{"formula": "Bi2Te3/PbBi2Te4 heterobilayer", "xc": "r²SCAN+rVV10 with HSE06 band edges", "remark": "this method failed a lab check: barrier for holes", "band offset VBM(PbBi2Te4) − VBM(Bi2Te3) [eV]": 0.0417}
{"formula": "tetragonal GeO2(101) on monoclinic BiVO4(11-1)", "xc": "r²SCAN+rVV10", "work of separation per unit area [J m-2]": 0.519, "shortest nearest-neighbor distance across the interface [angstrom]": 1.87, "interface dipole potential step ΔV [eV]": 1.49}
{"formula": "trigonal Cs2PtC2(10-10)/cubic LiBr(100)", "xc": "r²SCAN+rVV10 with HSE06 band edges", "band offset VBM(Cs2PtC2) − VBM(LiBr) [eV]": 5.06, "band offset CBM(Cs2PtC2) − CBM(LiBr) [eV]": 0.440}
{"formula": "bilayer PbAs2Te4", "xc": "r²SCAN+rVV10", "perpendicular interlayer spring constant per unit area (k⊥) [GPa/nm]": 28.6, "interlayer shear force constant per unit area [GPa/nm]": 15.5, "vdW gap between facing atomic planes [angstrom]": 2.99}
{"formula": "trigonal CaCd2As2(0001)/orthorhombic SrH2(001)", "xc": "r²SCAN+rVV10 with HSE06 band edges", "band offset VBM(CaCd2As2) − VBM(SrH2) [eV]": 2.35, "band offset CBM(CaCd2As2) − CBM(SrH2) [eV]": -0.952}
{"formula": "Al2Ca3As4", "sg": "C2/c", "xc": "r²SCAN", "magnetic moment per atom [μB per atom]": 0.0}
{"formula": "cubic GaN(110) on β-Ag2MoO4(110)", "xc": "r²SCAN+rVV10", "work of separation per unit area [J m-2]": 1.44, "shortest nearest-neighbor distance across the interface [angstrom]": 1.88, "interface dipole potential step ΔV [eV]": -0.434}
{"formula": "In0.0625Ga0.9375As/In0.0625Ga0.9375As0.75Sb0.25 on GaAs(001)", "xc": "HSE06 + SOC", "band offset CBM(In0.0625Ga0.9375As0.75Sb0.25) − CBM(In0.0625Ga0.9375As) [eV]": 0.0525, "band offset VBM(In0.0625Ga0.9375As) − VBM(In0.0625Ga0.9375As0.75Sb0.25) [eV]": -0.382, "computed band gap Eg of In0.0625Ga0.9375As [eV]": 1.19, "computed band gap Eg of In0.0625Ga0.9375As0.75Sb0.25 [eV]": 0.862}
{"formula": "Fm-3m Ca(110) on Cmcm Ca3VN3(001)", "xc": "r²SCAN+rVV10", "shortest nearest-neighbor distance across the interface [angstrom]": 2.38, "interface dipole potential step ΔV [eV]": 0.303}
{"formula": "La3MgBi5", "sg": "P63/mcm", "case": "(10-10) surface", "xc": "r²SCAN+rVV10", "work function φ [eV]": 3.9}
{"formula": "monoclinic Ni5Ge3(100) on cubic Xe(110)", "xc": "r²SCAN+rVV10", "remark": "this method failed a lab check: work of separation", "work of separation per unit area [J m-2]": 0.189}
{"formula": "Cmcm TiSi2(021) on Fd-3m Si(110)", "xc": "r²SCAN+rVV10", "shortest nearest-neighbor distance across the interface [angstrom]": 2.29, "interface dipole potential step ΔV [eV]": 0.121}